Task: estimate the PBE+D3(BJ) result for a neutral F interstitial in TaWS4 [P-6m2] (24-atom cell, from the pure elements).
Answer: defect formation energy -0.3 eV

Q: What does revPBE+D3 give for a neutral Si vacancy (site 2 of 2) in SnSi3O8 [C2] (24-atom cell, from the pure elements) (remark: doubtful: it includes the strain energy of another functional's geometry)?
A: The defect formation energy is 14.8 eV.

Task: estimate the GGA-PBEsol result for a neutral indium vacancy (V_In) (site 1 of 2) in monoclinic In2Ga3AlAs6 [Pm, #6] (24-atom cell, μi = μi(pure element)) (remark: doubtful).
Answer: defect formation energy 3.0 eV

Q: What does PBE+D3(BJ) give for a neutral fluorine interstitial defect (F_i) in hexagonal WMo3Se8 [P-6m2, #187] (36-atom cell, μi = μi(pure element))?
A: The defect formation energy is 1.6 eV.

Task: estimate the revPBE result for a neutral Al vacancy (4-fold site) in sillimanite (Al2SiO5) [Pnma] (32-atom cell, from the pure elements) (remark: doubtful: it includes the strain energy of another functional's geometry).
Answer: defect formation energy 11.9 eV

Task: estimate the MACE-MPA-0+D3(BJ) (machine-learned potential) result for a neutral gallium vacancy (V_Ga) (site 1 of 3) in monoclinic InGaP2 [Cm, #8] (36-atom cell, μi = μi(pure element)).
Answer: defect formation energy 2.8 eV

Task: estimate the PBE+D3(BJ) result for a neutral sulfur vacancy (V_S) (site 3 of 3) in trigonal LiTi3S6 [P-3m1, #164] (40-atom cell, μi = μi(pure element)).
Answer: defect formation energy 3.9 eV

Task: estimate the GGA-PBE result for a neutral Zr-on-Ba antisite in Ba2ZrSnO6 [I4/m] (30-atom cell, from the pure elements) (remark: doubtful: it includes the strain energy of another functional's geometry).
Answer: defect formation energy 1.7 eV

Q: What does GGA-PBE give for a neutral indium-on-chlorine antisite defect (In_Cl) in rhombohedral Pd3In2PCl [R3m, #160] (28-atom cell, μi = μi(pure element)) (remark: doubtful: it includes the strain energy of another functional's geometry)?
A: The defect formation energy is 0.8 eV.

Task: estimate the PET-MAD-S 1.6 (machine-learned potential) result for a neutral germanium-on-silicon antisite defect (Ge_Si) in orthorhombic Ba2GeSi [Amm2, #38] (28-atom cell, μi = μi(pure element)).
Answer: defect formation energy -0.4 eV

Task: estimate the GGA-PBE result for neutral interstitial cesium (Cs_i) in CsGaS2-mC16 (32-atom cell, μi = μi(pure element)).
Answer: defect formation energy 1.0 eV

Task: estimate the MACE-MPA-0 (machine-learned potential) result for a neutral carbon interstitial defect (C_i) in tetragonal LiCoAs [P4/nmm, #129] (24-atom cell, μi = μi(pure element)).
Answer: defect formation energy 2.0 eV